Sb on β-Ga2O3(001) was studied in DFT (r2SCAN), where its interfacial energy equals 1.22 J m⁻².
ScCu2Ga on In2AsP(001) was studied in DFT (r2SCAN), where its interfacial energy equals -0.18 J m⁻².
Within DFT (r2SCAN), the ScIn3/Ga2AsP (110) metal-semiconductor junction is found to have an interfacial energy of 0.55 J m⁻².
Within DFT (r2SCAN), the Hf2Ga3/Si (100) metal-semiconductor junction is found to have an interfacial energy of 0.86 J m⁻².
SrVO3 on AlN(000-1) was studied in DFT (r2SCAN), where its interfacial energy equals -2.07 J m⁻².
Ni3Si on Si(001), with segregated S was studied in DFT (r2SCAN), where its interfacial energy equals 0.73 J m⁻².
Within DFT (r2SCAN), the NiAs/AlAs (001) metal-semiconductor junction is found to have an interfacial energy of 1.03 J m⁻².
TiB2 on InAs(110) was studied in DFT (r2SCAN), where its interfacial energy equals 2.06 J m⁻².
Within DFT (r2SCAN), PtSi on Si(001), with segregated Ge is found to have an interfacial energy of 0.82 J m⁻².
Within DFT (r2SCAN), the PdSi/6H-SiC (000-1) metal-semiconductor junction is found to have an interfacial energy of 1.48 J m⁻².
the NbC/BP (001) metal-semiconductor junction was studied in DFT (r2SCAN), where its interfacial energy equals 1.44 J m⁻².
the HfRu/InAs (100) metal-semiconductor junction was studied in DFT (r2SCAN), where its interfacial energy equals 0.88 J m⁻².